First-principles data

When trigonal WRuN2 [#156] is calculated with DFT-HSE06 (remark: doubtful: it relaxed to a cell whose proportions differ from the given one's by over 8%), the elastic tensor component C13 is 238.6 GPa, the elastic tensor component C33 is 614.3 GPa, the elastic tensor component C44 is 54.76 GPa, the Poisson's ratio (Hill) is 0.384, the speed of sound (longitudinal, polycrystalline) is 5.990 km s⁻¹ and the transverse sound velocity v_t of the polycrystalline aggregate is 2.603 km s⁻¹.
We ran BEEF-vdW on hexagonal RbY2InS4 [#187] and found that its elastic tensor component C13 is 22.49 GPa, its elastic tensor component C33 is 77.64 GPa, its elastic tensor component C44 is 19.53 GPa, its Poisson's ratio (Hill) is 0.261, its speed of sound (longitudinal, polycrystalline) is 4.365 km s⁻¹ and its transverse sound velocity v_t of the polycrystalline aggregate is 2.483 km s⁻¹.